DFT results

Task: estimate the r2SCAN result for orthorhombic ordered Zr₀.₅Ti₀.₅O₂ (No. 29).
Answer: density ρ 5.15 g cm⁻³, decomposition energy (negative if stable) 10 meV atom⁻¹ and cohesive energy 7.15 eV per atom
Measurements on Zr0.5Ti0.5O2 (orthorhombic, Pbcn) find a density of 5.15 g/cm³ (theoretical density from unit cell).

Q: What does r2SCAN give for tetragonal BaSe₅Ti₂ (No. 139)?
A: The E_f is -1.28 eV per atom.

Task: estimate the r2SCAN result for rhombohedral Ca₃Ru (No. 166).
Answer: V/N 38.2 A^3/atom

Task: estimate the r2SCAN result for tetragonal Fe₃Nb₅ (No. 140).
Answer: E_f 0.13 eV per atom

Q: What does r2SCAN give for orthorhombic CaO₄Ru₂ (No. 62)?
A: The density ρ is 6.65 g cm⁻³, the decomposition energy (negative if stable) is 101 meV atom⁻¹ and the cohesive energy is 5.36 eV per atom.

Task: estimate the r2SCAN result for the (112) surface of tetragonal Au₂CrNbV₄ (No. 115).
Answer: workfunction 4.06 eV

Q: What does r²SCAN+U give for orthorhombic Ni₂O₅Y₂ (No. 33)?
A: The density ρ is 5.33 g cm⁻³ and the decomposition energy (negative if stable) is 125 meV atom⁻¹.

Task: estimate the the learned potential PET-OMATPES, at its own relaxed structure and not DFT's result for monoclinic CoS₆Sc₂Sr (No. 8).
Answer: V_0 (MLIP-relaxed structure) 19.73 A^3/atom, E_f (MLIP energies, MLIP-relaxed geometries) -1.669 eV per atom and energy relative to competing phases from a machine-learning potential at its own optimized geometries 75 meV atom⁻¹